| crystal | space group | functional | volume per atom [Å^3/atom] |
|---|---|---|---|
| CrVO3 | R-3, #148 | PBE | 10 |
| AlOF | Pnma, #62 | HSE06 | 10 |
| Ba2NiC2 | P-3m1, #164 | r2SCAN | 23 |
| ThGe2 | Cmmm, #65 | r2SCAN | 24 |
| H2Cl2O5 | Cm, #8 | r2SCAN+D4 | 14 |
| Rb3W2I9 | R3m, #160 | r2SCAN+rVV10 | 39 |
| Ba3Sb2 | P-3m1 | PBE | 45 |
| Cs2Tl3I7 | Amm2, #38 | r2SCAN+rVV10 | 46 |